{"compound": "tetragonal Zn2MnBa2As2O2", "space_group": "I4/mmm", "system": "-0.5% (001) biaxial strain", "method": "TM", "net spin moment [Bohr magnetons per atom]": 0.54}